Simulation summary

At the HSE06+SOC level, the Ga0.1875Al0.8125N–In0.125Al0.375Ga0.5N heterointerface on a (0001) GaN substrate (remark: this method failed a lab check: barrier for holes) shows a valence band offset of Ga0.1875Al0.8125N with respect to In0.125Al0.375Ga0.5N of -0.272 eV. At the HSE06+SOC level, the Al0.6875In0.3125N–Al0.875In0.125N heterointerface on a (0001) GaN substrate (remark: this method failed a lab check: barrier for holes) shows a valence band offset of Al0.6875In0.3125N with respect to Al0.875In0.125N of 0.258 eV. At the HSE06+SOC level, the GaN–In0.25Al0.625Ga0.125N heterointerface on a (0001) GaN substrate (remark: this method failed a lab check: barrier for holes) shows a valence band offset of GaN with respect to In0.25Al0.625Ga0.125N of 0.229 eV. At the level of a dielectric-dependent hybrid+SOC, the YInO3–LaLu0.5Sc0.5O3 heterointerface on a (001) KNbO3 substrate (remark: the hole barrier from the first layer into the second missed its lab check) shows a valence band offset of YInO3 with respect to LaLu0.5Sc0.5O3 of -0.031 eV. According to HSE06+SOC, the AlSb0.9375As0.0625–InSb0.3125As0.6875 heterointerface on a (001) InAs substrate has a valence band offset of AlSb0.9375As0.0625 with respect to InSb0.3125As0.6875 of -0.168 eV and a computed band gap Eg of InSb0.3125As0.6875 of 0.099 eV. According to HSE06+SOC, the Ga0.5625In0.4375Sb–InAs heterointerface on a (110) InAs substrate has a valence band offset of Ga0.5625In0.4375Sb with respect to InAs of 0.803 eV and a computed band gap Eg of Ga0.5625In0.4375Sb of 0.364 eV. At the HSE06+SOC level, the In0.25Al0.4375Ga0.3125N–Ga0.75In0.25N heterointerface on a (0001) ZnO substrate (remark: this method failed a lab check: barrier for holes) shows a valence band offset of In0.25Al0.4375Ga0.3125N with respect to Ga0.75In0.25N of -0.349 eV. According to a dielectric-dependent hybrid+SOC, the YLu0.25Ga0.75O3–Y0.5La0.5ScO3 heterointerface on a (001) SrTiO3 substrate has a valence band offset of YLu0.25Ga0.75O3 with respect to Y0.5La0.5ScO3 of -0.152 eV.